First-principles data

Formula & Space group & System & Method & Remark & Result \\
\hline
Hf₃MnIr₂ & #123 & (110) surface plane, 9.2 Å slab & r2SCAN+rVV10 & - & density of states within about 0.2 eV of the Fermi energy 0.426 states/eV per atom; spin polarisation in the vicinity of the Fermi level -16.61 %; maximum site-projected spin moment 3.859 μB \\
TlMnSbI₆ & #149 & (112̄0) surface plane, 11.3 Å slab & r2SCAN+rVV10 & doubtful: it includes the strain energy of another functional's geometry & specific surface energy 0.2 J/m^2 \\
VCuGa₂ & #123 & Pd at the Cu position, 1/8 substitution & PET-OMAD-S (machine-learned potential) & - & substitution energy -0.6 eV \\
Fe₈Au & #12 & - & GGA-PBEsol & - & a 9.008 angstrom; b-axis length 8.510 angstrom; lattice parameter c 2.962 angstrom; theoretical density 9.970 g/cc; average nearest-neighbor distance 2.416 angstrom; average distance from Au to its 14 nearest neighbors 2.714 angstrom \\
Hf₃S₂Se₂Te₂ & #5 & free-standing 2D crystal, 2-layer & vdW-DF & - & valence band maximum below the vacuum level 5.3 eV \\
FrYO₂ & #194 & (112̄0) surface plane, 7.1 Å slab & r²SCAN & - & E_vac − E_CBM 0.8 eV \\
Pt3Ag2 & P-3m1 & (0001) surface, 11.8 Å film & EAM (force field) & - & specific surface energy 2.8 J/m^2 \\
Nb₂Si & #140 & (101) surface plane, 9.8 Å slab & r2SCAN+SOC & - & theoretical VBM–CBM gap 0.0 eV \\
TiMn₂ & #227 & neutral vacant Mn site, supercell size: 24 atoms & GGA-PBEsol & - & density of states within about 0.4 eV of the Fermi energy 1.262 states/eV per atom; total magnetic moment per cell 0.000 μB; maximum site-projected spin moment 0.000 μB \\
Zr₂Co₂Au & #127 & (100) surface plane, 10.3 Å slab & HSE03 & - & theoretical VBM–CBM gap 0.0 eV \\
Ag₃GaBi₃S₈ & #166 & neutral vacant Bi site, 30-site supercell, all Δμ = 0 relative to the elemental phases & PET-OMAD-S (machine-learned potential) & - & ΔE_f 2.9 eV \\
Zr₄Ag₃Pd₅Sn₄ & #215 & - & mBEEF & - & formation energy per atom -0.6 eV per atom \\
VF₃ & #62 & (001) surface plane, 7.8 Å slab & r2SCAN+rVV10 & - & theoretical VBM–CBM gap 0.0 eV \\
Cu₂Te & #12 & neutral vacant Cu site (9-fold site), 24-atom host supercell, Te-rich regime & optB88-vdW & doubtful: it includes the strain energy of another functional's geometry & ΔE_f 0.3 eV \\
LaZn₂GaGe & #129 & neutral vacant Ge site, supercell size: 40 atoms & GGA-PBEsol & - & density of states within about 0.4 eV of the Fermi energy 0.284 states/eV per atom \\
Sr₃Ag₉In₂ & #12 & Mg at the In position, 1/4 substitution & HSE & doubtful: it includes the strain energy of another functional's geometry & substitution energy 0.1 eV \\
Cs₂Se & #43 & (010) surface plane, 4.8 Å slab & r²SCAN & - & specific surface energy 0.1 J/m^2 \\
tetragonal YNbO4 & I41/a & (001) surface, 8.2 Å film & GGA-PBEsol & - & specific surface energy 0.9 J/m^2 \\
Zn₄InPbSi₂As₈ & #38 & - & r²SCAN & - & average distance from Pb to its 4 nearest neighbors 2.719 angstrom \\
BiGaO₃ & #62 & (100) surface plane, 8.4 Å slab & r²SCAN & - & valence band maximum below the vacuum level 5.8 eV \\
Au₆InSb & #187 & - & HSE & - & theoretical VBM–CBM gap 0.0 eV \\
Ga₂SSeTe & #8 & Cl at the S position, 1/6 substitution & r²SCAN & - & a 12.80 angstrom; b-axis length 4.047 angstrom; lattice parameter c 5.747 angstrom; mean distance between the dopant and its 3 nearest neighbours 2.605 angstrom; relative change in mean atomic volume 2.208 % \\
BeHg₃S₄ & #1 & In at the Hg position (site 3 of 3), 1/12 substitution & rVV10 & doubtful: it includes the strain energy of another functional's geometry & substitution energy -0.9 eV \\
beta-Y₂Si₂O₇ & - & Cd at the Si position, 1/6 substitution & GW (G0W0@HSE06) & - & theoretical HOMO-LUMO gap 3.242 eV \\
RbPtO₆I & #149 & - & HSE & - & theoretical VBM–CBM gap 4.0 eV \\
ZrSnS₃Se & #31 & free-standing 2D crystal, 2-layer & DFT-LDA & doubtful & vacuum work function 6.4 eV \\
In6GaBi2 & C2/m & (100) surface, 9.2 Å film & GGA-PBEsol & - & density of states within about 0.2 eV of the Fermi energy 0.526 states/eV per atom \\
WPt₂ & #63 & (001) surface plane, 9.0 Å slab & r2SCAN+SOC & - & specific surface energy 2.2 J/m^2 \\
BaSr₂CrF₈ & #2 & (110) surface plane, 7.1 Å slab & MACE-MPA-0 (machine-learned potential) & - & specific surface energy 0.3 J/m^2 \\
HfTi₂C & #65 & - & r2SCAN+SOC & - & formation energy per atom -0.5 eV per atom \\
SnGa₄S₇ & #7 & P at the S position (site 4 of 7), 1/14 substitution & HSE & doubtful: it includes the strain energy of another functional's geometry & substitution energy 2.3 eV \\
KRbSn₂O₃ & #166 & - & MACE-MPA-0 (machine-learned potential) & - & formation energy per atom -1.6 eV per atom \\